When one impact of a neutral 15 eV Ar atom on GaN (0001) bearing three Cl atoms for each four Ga atoms of the top layer (target at 0 K, bombarded at normal incidence, line of incidence 1.42 Å from Cl (1.8 Å above the surface) and 0.16 Å from Ga (0.1 Å deep), depth zero at the highest host atom, negative on the vacuum side) is calculated with r2SCAN molecular dynamics (remark: one trajectory, not a mean), the E_k(projectile) at t = 1.3 fs is 15.02 eV, the E_k(projectile) at t = 8.9 fs is 14.96 eV, the E_k(projectile) at t = 16.6 fs is 14.26 eV, the E_k(projectile) at t = 24.7 fs is 11.30 eV, the E_k(projectile) at t = 30.3 fs is 8.54 eV and the E_k(projectile) at t = 34.4 fs is 7.09 eV.
We ran r2SCAN+rVV10 on r2SCAN geometries on an extra Co atom in amorphous Y2Si2O7 (charge +3, Fermi level at mid-gap, mean over cells' lowest sites) (remark: not checked against measurements; a learned potential made the glass) and found that its solution energy referenced to bulk Co is 3.12 eV and its solution energy referenced to the isolated Co atom is -1.77 eV.
When an O atom (in C5H7O2; bonded to C, and to Al of the surface; one of 2 alike) of the adsorbed product of the step Cu(acac)2 → Cu(acac)* + acac* on pristine Al(111) (adsorbed at an areal density of 0.91/nm²) is calculated with PBEsol ΔSCF on r2SCAN+rVV10 geometries (remark: not checked against measurements; the product may have lower forms), the O 1s BE shift from O with 2 bonded H neighbors in H2O vapor (WF of the adsorbate-free surface added) is -3.97 eV.
We ran r2SCAN+rVV10//rev-vdW-DF2 on ScI3 adsorbed on Al/Sc-terminated Al3Sc(111) precovered with 10.3 H per nm² (1.16 nm² cell) (remark: the same calculation in rev-vdW-DF2 missed its lab check on clean surfaces) and found that its E_ads (negative if bound) is -2.88 eV and its change in adsorbate binding energy from the clean surface (positive = weakened, negative = strengthened) is 0.83 eV.
When Mg-substituted rocksalt BaO (2 Mg_Ba per 16-f.u. cell) (one SQS supercell relaxed to zero stress, Cm symmetry) is calculated with DFT (PBEsol) (remark: not checked against measurements), the frequency of the lowest optical mode at Γ in the 32-atom cell without LO-TO splitting is 43 cm^-1 and the highest long-wavelength optical phonon frequency (32-atom cell, no longitudinal-transverse splitting) is 526 cm^-1.
When the band of the N-C stretch of CH3 bonded to N (mixed with the C-C stretch of CH3 bonded to C; one mode per cell) at the reacting site after the step (O)2Hf(NEtMe)2* + H2O → (O)2Hf(NEtMe)(OH)* + HNEtMe (earlier: Hf(NEtMe)4 binds at O-H and loses NEtMe as HNEtMe, then the grafted group loses NEtMe as HNEtMe to another O-H) on amorphous SiO2 with 4.1 OH/nm² (in-plane cell area of 1.5 nm²) is calculated with DFT (PBEsol) (remark: such values missed their lab check in r2SCAN+rVV10; one small patch, and a learned potential made the glass; the product may have lower forms), the harmonic normal-mode frequency is 989 cm^-1.
When interstitial N in RuO2 in P42/mnm (most stable site, N takes a site of O and pushes that atom out, N next to 1 O, host O displaced off the lattice sites) is calculated with r2SCAN meta-GGA (remark: run without spin, though r2SCAN would give the crystal moments), the energy quantum of the softest of the three localised nitrogen vibrations with the host held fixed is 37 meV, the N LVM energy (middle of 3 modes, fixed host) is 67 meV and the ħω_max of the three N modes (fixed host) is 117 meV.
We ran LAK on r2SCAN geometries on an O atom (bonded to 2 In and 1 Ga; to 2 In, 1 Ga and 1 Zn without the defect; 2.64 Å from the defect) at an O vacancy with one H 3.0 Å away (charge -1; as H on metal; the missing O was bonded to 1 In, 1 Ga and 1 Zn; the metals nearest to the vacant site are Zn at 1.6 Å, In at 2.0 Å, Ga at 2.5 Å, Zn at 3.1 Å and Zn at 3.5 Å) in a-InGaZnO4 model prepared by cooling at 270 K/ps (remark: such values missed their lab check; a learned potential made the glass; it may ionize in a larger cell; metals trap two of the electrons, and in HSE06 such forms are almost never as stable as charge +1; includes a lasting rearrangement of the glass) and found that its nuclear quadrupole coupling constant C_Q of ¹⁷O is -2.52 MHz.
When interstitial Na in Ta2N in P-31m is calculated with RPBE on r2SCAN geometries (remark: not checked against measurements), the solution energy of Na relative to bulk Na is 8.75 eV.
When the reaction Hf(CH3OH)(MeCp)2N* → Hf(MeCp)2N* + CH3OH* on Hf/N-terminated HfN(100) is calculated with RPBE//rev-vdW-DF2, the barrier height from the adsorbed reactant to the transition state is 0.09 eV.
We ran optB86b-vdW on a bilayer of α-In2Se3-type In2S3 (fourfold side down) on α-In2Se3-type In2S3 (fourfold side up) in AcBbA AbBcA stacking (biaxial strain of -4%, stacking sequence read from the bottom up, capital letters denote anions) (remark: not checked against measurements; a layer's own planes slip at some shifts, so it may keep its form only by symmetry) and found that its bilayer energy minus that of the AcBbA BcCaB stacking order is 74.69 meV per unit cell and its perpendicular distance between facing atomic planes of neighbouring layers is 3.652 Å.
We ran RPBE//r2SCAN+rVV10 on Ge(111) whose top Ge atoms each carry one Cl, after 14.4 O per nm² have adsorbed (surface area of 1.25 nm² per cell) (remark: a rebuilt layer, which a real surface needn't reach; r2SCAN+rVV10 missed its lab check on level shifts) and found that its shift of the vacuum level from the unmodified surface, relative to the potential deep in the slab is -0.12 eV.
When a Zn atom (bonded to 3 O and 1 H; to 4 O without the defect; 1.75 Å from the defect) at an O vacancy holding one H (charge +1; as H on metal; the missing O was bonded to 1 Ga and 3 Zn; nearest metals Zn at 1.6 Å, Ga at 2.3 Å, Zn at 2.5 Å, Ga at 3.0 Å and Zn at 3.2 Å) in amorphous mixed oxide of indium, gallium and zinc in the atomic proportions 1:3:6 is calculated with r2SCAN meta-GGA (remark: not checked against measurements; a learned potential made the glass; without the cell's charged background, about 0.2 eV higher per unit of positive charge; with the core hole its sign may differ), the Zn 1s BE shift (initial state only) vs. mean Zn BE of the defect-free film is 0.78 eV and the initial-state contribution to the Zn 1s binding energy shift, referenced to the same atom with no defect present is 0.08 eV.
We ran PBEsol on r2SCAN geometries on the recoil ejection of Mo from the surface of initially bare Mo(100), then modified (added S: 10.1 per nm²) (kick along the outward normal to the Mo atom, which has 9 Mo-Mo and 4 Mo-S bonds to the surface and lies 1.56 Å below the highest atom, 0.79 nm² cell at 0 K) (remark: the same calculation in r2SCAN missed its lab check on differences between elements' cohesive energies) and found that its energy to remove a neutral Mo atom to infinity without relaxation is 9.06 eV.
When an O atom (bonded to 1 Ga and 2 Zn; 2.96 Å from the defect) at an O vacancy with one H 2.2 Å away (charge -1; as H on metal; the missing O was bonded to 1 Ga and 3 Zn; the metals nearest to the vacant site are Zn at 1.5 Å, Zn at 1.9 Å, Zn at 2.1 Å, Ga at 2.3 Å and Ga at 3.4 Å) in amorphous gallium zinc oxide with an atomic Ga:Zn ratio of 1:1 is calculated with r2SCAN meta-GGA (remark: not checked against measurements; a learned potential made the glass; the structure isn't a minimum in HSE06; metals trap two of the electrons; without the cell's charged background, about 0.2 eV higher per unit of positive charge; with the core hole its sign may differ), the O 1s BE shift (initial state only) vs. mean O BE of the defect-free film is -0.66 eV and the initial-state contribution to the O 1s binding energy shift, referenced to the same atom with no defect present is -0.19 eV.
We ran harmonic transition-state theory on r2SCAN+rVV10//rev-vdW-DF2 on the reaction SiH2Cl2* → SiHCl2* + H* on Ni/Si-terminated NiSi(111) precovered with 1.7 CH2CHCH2 per nm² (1.16 nm² cell) (remark: the same calculation in rev-vdW-DF2 missed its lab check on clean surfaces' barriers; the saddle is mainly another motion than the bond's breaking) and found that its log10 k_fwd (s⁻¹) at 200 °C is 10.9, its log10 k_fwd (s⁻¹) at 300 °C is 11.0, its log10 k_fwd (s⁻¹) at 400 °C is 11.1, its base-10 logarithm of the per-site reverse rate constant in s⁻¹ at 300 °C and unit coverages is -1.4 and its log10 of the unblocked reaction probability per gas-surface encounter at 300 °C (no blocking by the layer) is -1.2.
When a defect pair of a vacancy on the zinc sublattice and a sulfur-on-oxygen substitution in ZnO (charge +1, spin 1/2, about C1 symmetry, nucleus: O with 4 Zn at 1.93 to 2.01 Å, 3.7 Å from the atom with the most spin) is calculated with HSE06 hybrid DFT, the atomic p spin population ρ_p (PAW sphere) is 0.018 electrons.
When B on Mg's site next to Ti on Mg's site in MgO in Fm-3m (in its lowest form at each charge) is calculated with HSE06 hybrid DFT (remark: not checked against measurements), the lowest principal elastic dipole moment at charge +3 and E_F = E_v (positive sign: defect expands the lattice) is 3.4 eV, the intermediate principal value of the elastic dipole tensor (positive = expansive) for charge state +3, Fermi level at the VBM is 5.9 eV and the most positive principal value of the elastic dipole tensor for charge state +3, Fermi level pinned at the VBM (positive for an expansive defect) is 11.6 eV.
When the etch step (*O)Si(OH)3 + H2O(g) + H2O(g) → *OH + H2O(g) + Si(OH)4(g) (H2O breaking the last Si-O back bond, with a second H2O as the proton's relay; once the site has reacted with 2 H2O) on amorphous Si2N2O with 1.7 NH2, 3.4 OH and 3.4 NH per nm² (at the Si that starts bonded to O at 1.62, O at 1.63, O at 1.63 and O at 1.68 Å, whose 1.68 Å bond breaks, 1.18 nm² cell) is calculated with HSE06-D3(BJ)//r2SCAN+rVV10 (remark: its edge-sharing tetrahedra may be unusually reactive; one patch of a glass that a learned potential made; one site of one small amorphous model; the surface is metastable, as it has a lower form), the computed thin-slab band gap including surface states after the reaction step and removal of any gaseous product is 5.17 eV, the E_HOMO − E_vac of the slab (after the step, any gaseous product desorbed) is -6.16 eV and the vacuum-referenced energy of the slab's lowest unoccupied state after reaction and desorption of any volatile product is -0.98 eV.
We ran B3LYP-D4/C-PCM on TS2 for Si–N bond cleavage of Si(NH2)F2–NHSiH3 by HF/HCl in water, a cluster model of Si₃N₄ (3 further explicit waters, etchant at 1 mol/L, its parts already together, associative path; at this point: 2 H transfers) and found that its length of the Si–N bond to the leaving group is 1.772 Å and its modulus of the imaginary frequency ω_i is 856 cm^-1.
We ran r2SCAN meta-GGA on ZrAl3 in I4/mmm (D023 structure, in tension along [001], other stresses relaxed) (remark: past the first instability in r2SCAN) and found that its minimum eigenvalue of the acoustic tensor at 15% tensile strain is 33.6 GPa.
We ran r2SCAN meta-GGA on a defect pair of a niobium-on-tungsten substitution and a nitrogen-on-selenium substitution in 2H-WSe2 (2H structure, lattice parameters fixed at measured values, net charge 0) and found that its Se Bader charge (mean of 2 atoms, 4.2 Å from defect centre) is -0.55 e and its Bader partial charge q on one tungsten atom lying 4.2 Å from the defect center is 1.10 e.
We ran DFT-LDA on antipolar Pbca-Hf0.5Zr0.5O2 with 6.25% of the host cations replaced by europium and 1.56% of the oxygen sites left vacant to compensate (zero external stress, random alloy modelled by one Hf15Zr15Eu2O63 SQS) (remark: not checked against measurements) and found that its smallest of the three pseudocubic lattice parameters is 4.989 Å, its second-longest pseudocubic lattice parameter is 5.048 Å and its largest of the three pseudocubic cell lengths is 5.211 Å.
When the reaction CH3CH2I* → CH2CH2I* + H* on Rh(111) precovered with 3.0 PF3 per nm² (1.01 nm² cell) is calculated with optB88-vdW//rev-vdW-DF2 (remark: the same calculation in rev-vdW-DF2 missed its lab check on clean surfaces' barriers; further bonds break past the saddle), the barrier height from the adsorbed reactant to the transition state is 1.02 eV and the coverage-induced shift of the transition-state energy from its clean-surface value, both relative to the gas phase is 0.67 eV.
We ran RPBE on CO adsorbed on Co(0001), with a full layer of H in fcc hollows (coverage 1.19 per nm², intact) (remark: not checked against measurements) and found that its adsorption energy E_ads (negative = exothermic) is -0.33 eV.
When the reaction PtO(CH2CHCH2)* → PtO* + CH2CHCH2* on Pt(111) is calculated with harmonic transition-state theory on optB88-vdW//rev-vdW-DF2 (remark: the same calculation in rev-vdW-DF2 missed its lab check on barriers; DFT didn't follow the whole path), the log10 k_fwd (s⁻¹) at 200 °C is 7.7, the log10 k_fwd (s⁻¹) at 300 °C is 8.6, the log10 k_fwd (s⁻¹) at 400 °C is 9.2 and the base-10 logarithm of the per-site reverse rate constant in s⁻¹ at 300 °C and unit coverages is 6.7.
When MoOCl4(a) → MoCl4(a) + O(a) on Si-terminated Mo3Si(110) predosed to a coverage of 17.7 Mo atoms/nm² (in-plane cell area 1.35 nm²) is calculated with r2SCAN+rVV10//rev-vdW-DF2 (remark: the same calculation in rev-vdW-DF2 missed its lab check on clean surfaces' barriers; an adsorbed state may be short-lived; it may split as it lands; the saddle has no imaginary mode on a rigid slab; a reactant or product has no intact minimum), the barrier height from the adsorbed reactant to the transition state is 0.23 eV.
When the reaction PH3(g) → PH2* + H* (dissociative adsorption; PH2 goes to the In rest atom and H to the In adatom) at an adatom and the nearest rest atom (bare In and bare In) on clean InN(0001)-(2×2) surface with In adatoms (A = 1.30 nm² per surface cell) is calculated with rev-vdW-DF2//r2SCAN+rVV10 (remark: not checked against measurements; its electronic state is in doubt), the overall reaction energy, from the separated reactants to the product is -1.10 eV.
We ran DD-r2SCAN + one-dimensional multiphonon theory with HSE06 coupling on Sn on Hf's site next to interstitial Li in monoclinic HfO2 in P21/c (net spin 1 μB at charge 0 and 0 μB at charge -1, in a metastable form at charge 0) (remark: one charge is never the lowest (negative U); such values missed their lab check badly, and real capture can be far faster) and found that its direct NMP electron capture cross section, 300 K, charge state 0 is 4.2e-16 cm².
When a pair of substitutional manganese (replacing copper) and interstitial carbon atoms in CuAl2 in I4/mcm, tetragonal (θ-type cell of 96 sites, r = 5.69 Å, zero common host neighbours, 4 Al around C) is calculated with r2SCAN meta-GGA, the change in total relaxation volume on association of the two defects is 0.1 Å³, the maximum host-atom displacement is 0.17 Å, the QTAIM atomic charge q(Mn) is -1.90 e, the minimum Mn-Cu distance is 2.40 Å, the offset Δr(Mn) from the lattice site is 0.04 Å and the QTAIM atomic charge q(C) is -2.63 e.
When an O atom (bonded to 1 In and 2 Zn; 2.73 Å from the defect) at interstitial H (charge -1; as H on metal; nearest metals Zn at 1.6 Å, Zn at 1.7 Å, Zn at 2.7 Å, In at 2.9 Å and Zn at 3.2 Å) in amorphous indium zinc oxide with an atomic In:Zn ratio of 1:3 is calculated with r2SCAN meta-GGA (remark: not checked against measurements; a learned potential made the glass; usually not the lowest form at this charge; includes a lasting rearrangement of the glass; without the cell's charged background, about 0.2 eV higher per unit of positive charge; with the core hole its sign may differ), the O 1s BE shift (initial state only) vs. mean O BE of the defect-free film is -0.46 eV and the initial-state contribution to the O 1s binding energy shift, referenced to the same atom with no defect present is 0.28 eV.
We ran r2SCAN meta-GGA on wurtzite CdSe (P6₃mc) with an Al-for-Cd substitution of 6.25%, 1.1×10²¹ per cm³ (periodically repeated neutral impurity, at the pure host's r2SCAN+rVV10 lattice constants, SOC not included) (remark: the same calculation in HSE06 missed its lab check) and found that its electron effective mass from the plasma frequency is 0.470 m_0 and its unscreened plasma frequency is 1.80 eV.